Computed values

r²SCAN, against HSE06's band edges predicts that Mg$_\text{Ga}$ in Zn$_3$Ga$_4$Ge$_3$N$_{10}$ (P2$_1$) has a dopant acceptor level above the valence-band top of 0.26 eV and a defect's deepest level, from the nearer band edge of 0.26 eV. r²SCAN, against HSE06's band edges predicts that Sb$_\text{Te}$ in β-TeO$_3$ has a dopant acceptor level above the valence-band top of 1.01 eV and a defect's deepest level, from the nearer band edge of 1.01 eV. r²SCAN+rVV10, against HSE06's band edges gives Na$_\text{Sr}$ in Sr$_3$TeSe$_2$ (P$\bar{3}$m1) a dopant acceptor level above the valence-band top of 0.47 eV and a defect's deepest level, from the nearer band edge of 0.47 eV. r²SCAN, against HSE06's band edges gives P on S's site in Cs3VS4 (Pnma) a dopant acceptor level above the valence-band top of 2.00 eV and a defect's deepest level, from the nearer band edge of 0.88 eV. r²SCAN+rVV10, against HSE06's band edges gives S$_\text{Cl}$ in KTl$_3$Cl$_4$ (Im$\bar{3}$m) a dopant acceptor level above the valence-band top of 0.96 eV and a defect's deepest level, from the nearer band edge of 0.96 eV. r²SCAN+rVV10, against HSE06's band edges gives Zn$_\text{In}$ in CdIn$_2$O$_2$Br$_4$ (P2$_1$/c) a dopant acceptor level above the valence-band top of 1.48 eV and a defect's deepest level, from the nearer band edge of 1.48 eV. a hydrogen-like model (on r²SCAN's band mass) gives N$_\text{O}$ in LiBa$_2$Sr$_2$AgSc$_2$HfO$_8$Te$_2$ (I$\bar{4}$m2) (remark: a hydrogen-like estimate) a dopant acceptor level above the valence-band top of 0.03 eV and a defect's deepest level, from the nearer band edge of 0.03 eV. r²SCAN, against HSE06's band edges gives Na$_\text{Ca}$ in Ca$_2$SeS (P$\bar{6}$m2) a dopant acceptor level above the valence-band top of 0.24 eV and a defect's deepest level, from the nearer band edge of 0.24 eV. r²SCAN, against HSE06's band edges gives Li on Mg's site in KMgP (P4/nmm) a dopant acceptor level above the valence-band top of 0.50 eV and a defect's deepest level, from the nearer band edge of 0.50 eV. r²SCAN, against HSE06's band edges predicts that Ag$_\text{Cd}$ in Li$_2$CdSiS$_4$ (C2) has a dopant acceptor level above the valence-band top of 0.79 eV and a defect's deepest level, from the nearer band edge of 0.79 eV. r²SCAN, against HSE06's band edges predicts that Se$_\text{Br}$ in Li$_2$MgCdTe$_2$Br$_2$ (Pmc2$_1$) has a dopant acceptor level above the valence-band top of 0.44 eV and a defect's deepest level, from the nearer band edge of 0.44 eV. r²SCAN+rVV10, against HSE06's band edges predicts that Ga$_\text{Ge}$ in GeS$_2$ (Ibam) (remark: relaxed again to an a axis 7% longer than its try's) has a dopant acceptor level above the valence-band top of 1.19 eV and a defect's deepest level, from the nearer band edge of 1.19 eV. r²SCAN+rVV10, against HSE06's band edges gives Be$_\text{Al}$ in ZnAl$_6$As$_4$Se$_4$ (I$\bar{4}$2m) a dopant acceptor level above the valence-band top of 0.42 eV and a defect's deepest level, from the nearer band edge of 0.42 eV. r²SCAN, against HSE06's band edges predicts that N$_\text{O}$ in Ag$_2$Au$_3$Sc$_5$O$_{10}$ (C2/m) has a dopant acceptor level above the valence-band top of 0.62 eV and a defect's deepest level, from the nearer band edge of 0.62 eV. r²SCAN+rVV10, against HSE06's band edges predicts that Si on P's site in Al14As3P11 (P3) has a dopant acceptor level above the valence-band top of 0.75 eV and a defect's deepest level, from the nearer band edge of 0.75 eV. r²SCAN+rVV10, against HSE06's band edges gives N$_\text{O}$ in HfSnO$_3$ (P2$_1$/c) a dopant acceptor level above the valence-band top of 0.45 eV and a defect's deepest level, from the nearer band edge of 0.45 eV.